r2SCAN meta-GGA run on intermetallic CoPd₃ (Cmmm, #65) finished: volume = 14.2 Å³/atom
PET-MAD-S 1.6 (machine-learned potential) run on Ag2Ga2Se3S (Fmm2) finished: volume = 21.2 Å³/atom
PET-MAD-S 1.6 (machine-learned potential) run on Pb₂SnSTe₂ (I4/mmm, #139), at 4.5 GPa finished: volume = 29.2 Å³/atom
EAM (force field) run on intermetallic ZrPt₅Co₂ (I4/mmm, #139) finished: volume = 14.9 Å³/atom
vdW-DF-C09 run on intermetallic LuIrAl (P6̄2m, #189) finished: volume = 18.0 Å³/atom
r2SCAN meta-GGA run on intermetallic Ba₂Ca₂LiZn (Amm2, #38) finished: volume = 41.1 Å³/atom
DFT (PBEsol) run on K₄LiCuAsP (Cm, #8) finished: volume = 27.4 Å³/atom
MACE-MPA-0+D3(BJ) (machine-learned potential) run on AsF₃ (Ama2, #40) (remark: doubtful: it relaxed to a cell whose proportions differ from the given one's by over 8%) finished: volume = 18.1 Å³/atom
CHGNet 0.3.0 (machine-learned potential) run on hexagonal Mn₅Ge₃ (P6₃/mcm, #193), +2.4% (0001) biaxial strain finished: volume = 14.1 Å³/atom
r2SCAN meta-GGA run on BiSbO₂Se (Cmmm, #65), -2.25% (001) biaxial strain finished: volume = 17.3 Å³/atom
SCAN run on Ga₃AlPAs₃ (Pmm2, #25), under uniaxial strain of +1.5% in the [100] direction finished: volume = 22.4 Å³/atom
SCAN+rVV10 run on rubidium strontium antimonide RbSrSb (P6₃/mmc, #194) finished: volume = 36.5 Å³/atom
r2SCAN meta-GGA run on Ge₅Si₄C (Imm2, #44), at 2.5 GPa finished: volume = 18.7 Å³/atom
MACE-MPA-0 (machine-learned potential) run on strontium hafnium niobium selenide Sr₂HfNbSe₆ (P4/mmm, #123) finished: volume = 27.2 Å³/atom
r2SCAN meta-GGA run on Ge₅Si₈C (R3m, #160), -3% (0001) biaxial strain finished: volume = 18.7 Å³/atom
GFN1-xTB (tight binding) run on Ga₇P₂As₄Sb (R3m, #160), at 4 GPa finished: volume = 22.8 Å³/atom
r2SCAN+SOC run on lanthanum indium oxide La₂InO₂ (I4/mmm, #139) finished: volume = 24.5 Å³/atom
vdW-DF2 run on titanium tungsten phosphide Ti₂WP₂ (P4/mbm, #127) finished: volume = 15.3 Å³/atom
r2SCAN meta-GGA run on Hg₄ZnSeTe₄ (R3m, #160) finished: volume = 32.9 Å³/atom
r2SCAN meta-GGA run on intermetallic Ru₃PtPdNi₇ (Fmmm, #69) finished: volume = 12.0 Å³/atom
SevenNet-l3i5+D3(BJ) (machine-learned potential) run on AlSiO₃ (P3̄1m, #162) finished: volume = 11.0 Å³/atom
MACE-MPA-0 (machine-learned potential) run on calcium cerium palladium arsenide CaCePd₂As₂ (Pmma, #51) finished: volume = 21.2 Å³/atom
HSEsol run on Y3Zn2Ga (P-3m1), +2.4% biaxial strain in the (0001) plane finished: volume = 23.1 Å³/atom
DFT (PBEsol) run on HfTa₄C₄P (I4/mmm, #139) finished: volume = 12.2 Å³/atom